Within r²SCAN+rVV10 with HSE06 band edges, a platinum diselenide/tin diselenide van der Waals heterostructure (remark: this method failed a lab check: barrier for holes) is found to have a hole barrier from the lower sheet into the upper of -0.678 eV. Mo0.25W0.75Te2 on In2Se3-oct was studied in r²SCAN+rVV10 with HSE06 band edges (remark: unreliable, as it has next to no gap; this method failed a lab check: barrier for holes), where its hole barrier from the lower sheet into the upper equals -1.773 eV. Within r²SCAN+rVV10 with HSE06 band edges, a ZrSSe/MoSSe van der Waals heterostructure (remark: this method failed a lab check: barrier for holes) is found to have a hole barrier from the lower sheet into the upper of 0.692 eV. a lead iodide/zirconium nitride iodide van der Waals heterostructure was studied in r²SCAN+rVV10 with HSE06 band edges (remark: this method failed a lab check: barrier for holes), where its hole barrier from the lower sheet into the upper equals 1.424 eV.